First-principles data

r2SCAN on r2SCAN+rVV10 geometries gives a freestanding HfO2 membrane with (201) faces and 8 cation layers, derived from the antipolar orthorhombic Pbca polymorph (bare slab, Miller indices for a 10.0 × 5.2 × 5.0 Å cell) (remark: not checked against measurements) a γ_surf (mean of both faces) of 1.73 J/m², an energy measured from that of the bulk P21/c monoclinic structure of 544.4 meV per cation, a total energy of the corresponding bulk phase relative to the bulk m-phase (P21/c) of 44.1 meV per cation and a magnitude of the vacuum potential step across the slab of 0.00 eV. PBE0-D3(BJ) predicts that the gas-phase reaction AlCl2(OEt) → AlHCl2 + MeCHO (remark: not checked against measurements; the saddle lies below the separated products) has a ΔH‡ (298 K), one step of 138.2 kJ mol⁻¹ and a ΔS^‡ for one step at 298 K, 1 bar of -11 J/(mol K). ωB97X-D3(BJ) gives the product complex of the gas-phase silylation Ta(N(CH3)2)5 + SiH4 → Ta(N(CH3)2)4(SiH3) + HN(CH3)2 (total electron spin 0) an entropy relative to the separated reactants at 298 K and 1 bar of -157.4 J/(mol K) and a q_Hirshfeld (first reactant fragment) of 0.14 e. DFT (r2SCAN) predicts that a vacant O site near the interface of the Hf0.5Zr0.5O2/SiO2 stack on the (001) face of Si (2.8 Å into the amorphous Hf0.5Zr0.5O2 from interface 3, the second interface of SiO2 with Hf0.5Zr0.5O2, at a site bonded to 1 Hf + 3 Zr, Fermi level at the VBM of Si, against O2 molecules) (remark: one site in one model; not checked against measurements) has a ΔE_f, charge state +1 of 6.20 eV and a ΔE_f, charge state 0 of 6.29 eV. r2SCAN+rVV10 predicts that PCl3 adsorbed on hydroxylated anatase TiO2(001), with 4.7 terminal OH per nm² (coverage 0.78 per nm², intact) (remark: not checked against measurements; the real surface's reconstruction is left out) has an adsorption energy (negative if bound) of -0.54 eV. harmonic transition-state theory on optB88-vdW//rev-vdW-DF2 gives the reaction RuO2* → RuO* + O* on Ru(0001) precovered with 3.9 C per nm² (1.02 nm² cell) (remark: the same calculation in rev-vdW-DF2 missed its lab check on clean surfaces' barriers; the search may have missed a lower arrangement of the layer) a log10(k_1/s⁻¹), forward step, T = 200 °C of 9.2, a log10(k_1/s⁻¹), forward step, T = 300 °C of 9.9 and a log10(k_1/s⁻¹), forward step, T = 400 °C of 10.3. HSE06 + Boltzmann transport with a constant mean free path predicts that Nb4AlC3 MAX phase (r2SCAN-relaxed structure) (remark: not checked against measurements) has a three-axis-averaged transverse orbital Δρ/ρ(0) at Bℓ = 100 T nm (ℓ the mean free path) of 1.5 %, a three-axis-averaged transverse orbital Δρ/ρ(0) at Bℓ = 1000 T nm (ℓ the mean free path) of 43 %, a longitudinal orbital magnetoresistance Δρ/ρ at Bℓ = 100 T nm, averaged over three axes of 0.71 % and a longitudinal orbital magnetoresistance Δρ/ρ at Bℓ = 1000 T nm, averaged over three axes of 9.1 %. DFT (r2SCAN) predicts that an O atom (bonded to 2 Ga and 1 Zn at 1.79 to 2.13 Å) in amorphous Ga-Zn oxide (Ga:Zn = 5:1) (defect-free, quenched sample 2) (remark: such values missed their lab check; a learned potential made the glass) has a C_Q (e²qQ/h) of ¹⁷O of -5.03 MHz and an EFG asymmetry parameter η of 0.81. r2SCAN-D4//ωB97X-D3(BJ) predicts that TaF(NH2) → TaF + NH2 (gas phase) (remark: not checked against measurements; a ground state's spin is unsure) has a BDE(0 K) of 4.74 eV. DFT (r2SCAN) predicts that a vacancy–F defect pair (V_O–F_O) in cubic yttria (defect charge of +1) (remark: such values missed their lab check) has an initial-state chemical shift of the oxygen 1s binding energy for one atom 3.4 Å from the centre of the defect, referenced to the perfect lattice of 0.38 eV, an initial-state ΔBE(O 1s) w.r.t. perfect crystal (one atom at r = 3.5 Å from defect center, 3rd highest value of 3 site types at this r) of 0.29 eV, an initial-state O 1s core-level binding energy shift relative to the pristine crystal for an atom 3.5 Å from the defect center (2nd highest value among 3 inequivalent site types at that distance) of 0.35 eV, an initial-state ΔE_B(O 1s), defective minus perfect crystal, for a single atom 3.5 Å from the defect centre (highest signed value of 3 site types there) of 0.45 eV, an oxygen 1s initial-state core-level shift (CLS) in binding energy with respect to the pristine crystal, for the one atom with the lower value among 2 inequivalent types 4.2 Å from the center of the defect of 0.25 eV and an initial-state O 1s core-level shift (CLS, binding-energy scale) from pristine bulk for one atom in the shell 4.2 Å from the defect center, higher in value of the shell's 2 site classes of 0.33 eV. LC-ωPBE-D3(BJ)/SMD//B3LYP-D4 gives aqueous-phase Si–O bond scission by H3PO4 + H3O⁺ in the SiO2 model cluster Si(OH)2F-OSi(OH)3 (3 more waters included explicitly, 1 mol dm⁻³ etchant with its components already associated, proceeds associatively) (remark: this method missed its lab check; the change with temperature is unreliable) a lg(k/s⁻¹) per bond from Eyring theory at 80 °C and c(preassociated etchant) = 1 mol/L of 3.4 and a lg(k/s⁻¹) per bond from Eyring theory at 160 °C and c(preassociated etchant) = 1 mol/L of 2.9. optB88-vdW on rev-vdW-DF2 geometries gives an ordered monolayer of the alcohol C8H18O (R-OH → RO* + ½ H2, R = octyl) on bare Co(0001) (4.76 molecules per nm², 1 per cell) (remark: not checked against measurements; noisy by about 0.05 eV) a work function of the bare surface of 5.23 eV. PBEsol on r2SCAN+rVV10 geometries gives Ruddlesden-Popper Sr3Ti2O7 ((001) film clamped to the lattice of LaNiO3, space group Ccce, the ideal Ruddlesden-Popper cell's axes a ≤ b) (remark: not checked against measurements) an a-axis Born effective charge averaged over the Sr atoms of 2.45 e, an avg. Sr Born effective charge (BEC, bb component) of 2.45 e, a site-averaged BEC of Sr along c of 2.68 e, an a-axis Born effective charge averaged over the Ti atoms of 7.30 e, an avg. Ti Born effective charge (BEC, bb component) of 7.30 e and a site-averaged BEC of Ti along c of 5.56 e. DFT (r2SCAN) gives Tl-doped Ge (Fd-3m, 3.4×10²⁰ cm⁻³, 0.781 at.% substitutional Tl) (periodically repeated neutral dopants, lattice constants fixed at the undoped r2SCAN values, no SOC, L-point conduction band edge) (remark: the same calculation in HSE06 missed its lab check; the band edge that is followed isn't the host's outermost in this method) a theoretical E_g(charged) − E_g(neutral) for the undoped host with as many holes in jellium of 0.004 eV. rev-vdW-DF2 with HSE06 band edges predicts that Rh on a lattice site in cubic diamond (carbon) (atoms exchanged with reservoirs of the pure elements) (remark: not converged with the cell's size; not checked against measurements) has an E_form (E_F at midgap) of 9.90 eV and a lowest-formation-energy charge state at midgap of 1 e. r2SCAN+rVV10 gives the reaction Ge2H6(g) → GeH3* + GeH3* (dissociative adsorption; the two halves go to facing atoms of two dimer rows) at whichever two nearby dimer atoms give the lowest path (bare Ge and bare Ge) on clean Ge(001)-(2×1) surface (slab model with a 2.56 nm² lateral cell) a ZPE contribution to the surface reaction barrier E_a, referenced to the adsorbed reactant of 0.00 eV, a ZPE correction to the transition state energy, referenced to the separated reactants of 0.01 eV, a zero-point vibrational contribution to ΔE_ads in the pre-reaction state of 0.00 eV and a ZPE(product) − ZPE(separated reactants) of 0.02 eV. r2SCAN on r2SCAN+rVV10 geometries gives a Cl atom (bonded to Mo; one of 2 alike) of intact adsorbed MoO2Cl2 on bare GaAs(110) surface (θ = 0.74 nm⁻²) a ground-state QTAIM charge of Cl of -0.54 e and a CLS_max − CLS_min for Cl 2p3/2 over like atoms (initial state) of 0.31 eV. r2SCAN-D4//ωB97X-D3(BJ) predicts that the gas-phase ion-pair formation e⁻ + VOBr2 → VOBr⁺ + Br⁻ + e⁻ (remark: not checked against measurements) has a thermochemical threshold E_th(0 K) of 8.88 eV. DFT (LDA) predicts that w-Zn0.67Mg0.33O with 2.08% Se on the anion sublattice (zero external stress, random alloy modelled by one Zn32Mg16O47Se SQS, no domain walls) (remark: not checked against measurements) has a stress-form piezoelectric constant (e33) of 1.49 C/m², a stress-form piezoelectric constant (e31) of -0.66 C/m², a stress-form piezoelectric constant (e15) of -0.49 C/m² and an effective e31 of a clamped film of -1.48 C/m². rev-vdW-DF2 on r2SCAN+rVV10 geometries gives the reaction Si-N + NH3 → Si-NH2 + H-N of one molecule with one Si-N bond in non-crystalline Hf2Si2O5N2 (search over bonds of this kind, lowest result) (remark: the same calculation in r2SCAN+rVV10 missed its lab check on reaction energies; a learned potential made the glass; the search is unsure in glasses with a metal) an energy of the product minus that of the free molecule plus the empty glass of -1.19 eV. PBE0-D3(BJ)//ωB97X-D3(BJ) predicts that the CO⁺ + RuH(CO)3 + 2e⁻ fragmentation channel of gas-phase RuH(CO)4 under electron impact (remark: not checked against measurements) has a thermochemical threshold E_th(0 K) of 15.51 eV. harmonic transition-state theory on rev-vdW-DF2 gives acac loss from adsorbed MoO(acac), giving MoO* + acac*, on Mo(110) (acac: acetylacetonate) (remark: this method missed its lab check on barriers; the barrier may be far too high, as the path may not begin at the reactant's lowest pose) a log10(k_1/s⁻¹), forward step, T = 200 °C of 2.5, a log10(k_1/s⁻¹), forward step, T = 300 °C of 4.3, a log10(k_1/s⁻¹), forward step, T = 400 °C of 5.6 and a log10 of the backward rate constant in site⁻¹ s⁻¹ at 300 °C and unit coverages of 8.9. HSE06-D3(BJ)//r2SCAN+rVV10 with a ωB97M-V cluster correction gives the etch step (*O)3SiF + FNO(g) → (*O)2SiF2 + *ONO (FNO breaking the Si-O back bond) on amorphous SiO2 with a surface OH density of 4.1 nm⁻² (attack on the 1.60 Å bond of the Si with pre-reaction bonds to F (1.58 Å) and O (1.60, 1.61, 1.63 Å), in a cell of 1.45 nm²) (remark: r2SCAN+rVV10 missed its lab check on barriers; a lower path may exist; one patch of a glass that a learned potential made; one site of one small amorphous model; the reference surface relaxed to a lower form; the surface is metastable, as it has a lower form) an energy barrier from the adsorbed reactants to the transition state of 0.49 eV, an energy of the transition state with respect to the infinitely separated reactants of 0.12 eV, a reverse activation barrier of 0.01 eV and an overall reaction barrier, taken as the greatest climb from any state to one after it of 0.50 eV. DFT (PBEsol) predicts that La2CCl [R-3m] has an a (hexagonal axes) of 3.811 Å and a cell dimension c referred to hexagonal axes of 21.636 Å.